Simulation summary

InGa3P3As (space group Amm2); HSEsol; calculated band gap: 1.65 eV
Ti2PbSnO6 (space group Pmm2); DFT (PBEsol); calculated band gap: 0.00 eV
ZnSnO2 (space group Imma), at 2 GPa; HSE06@PBE; calculated band gap: 1.93 eV
Ga2InN3 (space group Immm), on the lattice of Sc2InN3; DFT-LDA; calculated band gap: 0.00 eV
NbW2MoSe8 (space group P-6m2), -1.5% biaxial strain in the (0001) plane; GFN1-xTB (tight binding); calculated band gap: 0.00 eV
KNbSe2 (space group P6_3/mmc), -2% biaxial strain in the (0001) plane; HSE06@PBE; calculated band gap: 1.09 eV
YTaO4 (space group P-4m2); HSE06@PBE; calculated band gap: 4.37 eV; vs measured: YTaO4 (phase not stated): optical gap = 5.1 eV (absorbance spectrum)
ScGaN2 (space group R-3m); PW91; calculated band gap: 1.49 eV
stannite-type Cu2ZnSnSe4, +1.5% biaxial strain in the (100) plane, other dimensions held; HSEsol; calculated band gap: 0.32 eV; vs measured: unstrained Cu2ZnSnSe4 (kesterite, I-4): band gap = 1.0 eV (approximate value)
β-Si3N4; r2SCAN meta-GGA; calculated band gap: 4.90 eV; vs measured: Si3N4 (γ, spinel, Fd-3m): band gap = 5.05 eV (direct)
CdSnGe2O7 (space group C2), +2% uniaxial strain along [100]; DFT (PBEsol); calculated band gap: 1.82 eV
Ge5SSeTe3 (space group Cm), +2% uniaxial strain along [010]; HSEsol; calculated band gap: 0.77 eV
Ba2RuNbO6 (space group P4/mmm), +3% uniaxial strain along [110]; DFT-LDA; calculated band gap: 0.00 eV
AuBiTe2 (space group P3m1); PW91; calculated band gap: 0.00 eV
In2SeS, nanosheet, +2.4% biaxial strain in its plane; HSE06@PBE; calculated band gap: 2.10 eV
NbWS2Se2 (space group P3m1), +2% biaxial strain in the (0001) plane; optB88-vdW; calculated band gap: 0.00 eV
Li5AgCl6 (space group C2/m), +2% biaxial strain in the (010) plane; HSE06@PBE; calculated band gap: 5.31 eV
ErAgOS (space group I-4m2); DFT (PBE); calculated band gap: 0.00 eV
3C-SiC; HSE06 hybrid DFT; calculated band gap: 2.26 eV; vs measured: band gap = 2.2 eV (3C, bulk)
SnGe3Se2Te2 (space group Pm), -1% biaxial strain in the (001) plane; DFT (PBEsol); calculated band gap: 0.00 eV
wurtzite AlSb, +2.25% biaxial strain in the (0001) plane, other dimensions held; MS2; calculated band gap: 1.18 eV; vs measured: unstrained AlSb (phase not stated): band gap = 1.6 eV (indirect, conduction minimum at X)
Pb2PdHgO4 (space group P4/mmm), on the lattice of Ba2PdHgO4; DFT (PBE); calculated band gap: 0.00 eV
AlTaO4 (space group P-4m2); WC; calculated band gap: 3.02 eV
Sr2ZrTiO6 (space group P4/mmm); HSEsol; calculated band gap: 3.29 eV